Ga in Cmce, -1% uniaxial strain along [100] by DFT (PBE) (remark: doubtful) => energy relative to the unstrained cell 0.326 meV/atom
zinc-blende CdS in F-43m, cubic, under uniaxial strain of +3.6% in the [111] direction by PBE+D4 => energy relative to the unstrained cell 6.646 meV/atom, uniaxial stress, positive in tension 2.422 GPa
rock-salt SrO in Fm-3m, cubic, under biaxial strain of -2% in the (001) plane by DFT (PBEsol) => energy relative to the unstrained cell 9.680 meV/atom, mean in-plane stress, positive in tension -4.776 GPa
LiZnP in F-43m, -1.5% uniaxial strain along [001] by DFT (PBEsol) => energy relative to the unstrained cell 1.385 meV/atom, uniaxial stress, positive in tension -1.800 GPa
wurtzite BeO, under biaxial strain of -0.5% in the (0001) plane by r2SCAN meta-GGA => energy relative to the unstrained cell 0.722 meV/atom, mean in-plane stress, positive in tension -2.809 GPa
AlB2-type NbB2 in P6/mmm, -1% uniaxial strain along [0001] by MACE-MPA-0 (machine-learned potential) => energy relative to the unstrained cell 0.713 meV/atom, uniaxial stress, positive in tension -2.381 GPa
Al in Fm-3m, -0.5% uniaxial strain along [110] by MEAM (force field) => energy relative to the unstrained cell 0.106 meV/atom, uniaxial stress, positive in tension -0.410 GPa
hexagonal close-packed Lu, under uniaxial strain of +1% in the [0001] direction by PET-OMAD-S (machine-learned potential) => energy relative to the unstrained cell 0.743 meV/atom, uniaxial stress, positive in tension 0.882 GPa
ordered CdS<sub>0.5</sub>Te<sub>0.5</sub> in P-4m2, tetragonal, under biaxial strain of +1.5% in the (001) plane by Stillinger-Weber (force field) => energy relative to the unstrained cell 2.985 meV/atom, mean in-plane stress, positive in tension 1.093 GPa
3C-SiC in F-43m, cubic, under biaxial strain of +3% in the (110) plane by EDIP (force field) => energy relative to the unstrained cell 27.80 meV/atom, mean in-plane stress, positive in tension 13.78 GPa
ZnSe, under uniaxial strain of -1% in the [001] direction by PET-OMat-S (machine-learned potential) => energy relative to the unstrained cell 0.336 meV/atom, uniaxial stress, positive in tension -0.454 GPa
InAlPAs in P3m1, -0.75% biaxial strain in the (0001) plane by GFN1-xTB (tight binding) => energy relative to the unstrained cell 1.101 meV/atom, mean in-plane stress, positive in tension -0.979 GPa
SnSi<sub>5</sub> in I-4m2, tetragonal, under biaxial strain of -1.5% in the (001) plane by DFT-LDA => energy relative to the unstrained cell 4.708 meV/atom, mean in-plane stress, positive in tension -2.295 GPa
zinc-blende AlP, under uniaxial strain of +2% in the [111] direction by PET-OMAD-S (machine-learned potential) => energy relative to the unstrained cell 3.494 meV/atom, uniaxial stress, positive in tension 2.737 GPa
antifluorite Na2Se in Fm-3m, +3% uniaxial strain along [001] by rSCAN => energy relative to the unstrained cell 2.901 meV/atom, uniaxial stress, positive in tension 1.306 GPa
IrO<sub>2</sub> in P4<sub>2</sub>/mnm, tetragonal, under biaxial strain of +2.4% in the (001) plane by SevenNet-0 (machine-learned potential) => energy relative to the unstrained cell 9.497 meV/atom, mean in-plane stress, positive in tension 5.981 GPa